DFT results

cubic diamond (carbon) by PBE → hole eff. mass (directional harmonic avg.) 0.347 mₑ; vs lab value: hole mass 1.1 m_e (diamond, single crystal, 1e+16 carriers per cm³, 300 K, type IIb, p-type, optical)
rutile niobium dioxide by PBEsol → density ρ 5.932 g/cm^3, nearest-neighbor distance averaged over all atoms 2.012 Å, cell parameter a 4.924 Å, length of lattice vector c 2.883 Å, mean distance d_avg of the 6 nearest atoms from the Nb site 2.043 Å; vs lab value: density 5.9 g/cm³ (rutile type), a = 4.82, c = 2.98 Å (C4 (rutile type))
Si₄GeSn₃ (space group R3m), ε_biax = +1.6% in the (0001) plane by GFN1-xTB (tight binding) → ΔE vs. the undeformed cell 3.626 meV/atom, mean in-plane normal stress in the tension-positive convention 1.330 GPa
Ba₂RuMnO₆ (space group C2/m) by r2SCAN → net magnetic moment μ 0.1 Bohr magnetons per atom